Calculated properties

B2GP-PLYP-D3(BJ)//ωB97X-D3(BJ) predicts that the gas-phase dissociative ionization e⁻ + SH(OEt) → SH + OEt⁺ (rearranged) + 2 e⁻ (remark: not checked against measurements) has a thermochemical threshold at 0 K of 8.76 eV. r2SCAN-D4//ωB97X-D3(BJ) gives the gas-phase ion-pair formation e⁻ + Ta(NtBu)H2 → TaH2⁻ + NtBu⁺ (rearranged) + e⁻ (remark: not checked against measurements; a ground state's spin is unsure) a thermochemical threshold at 0 K of 11.41 eV. r2SCAN-D4//ωB97X-D3(BJ) predicts that the reaction ZrCl(OH)₃(g) + e⁻ → ZrCl(OH)₂⁺(g) + OH⁻(g) + e⁻ (remark: not checked against measurements) has a thermochemical threshold at 0 K of 10.49 eV. CCSD(T)//ωB97X-D3(BJ) predicts that the dissociative attachment process e + ReO₃Cl → Cl + ReO₃⁻ in the gas phase (remark: not checked against measurements; some of this molecule's thresholds have a large triples correction) has a thermochemical threshold at 0 K of 0.65 eV.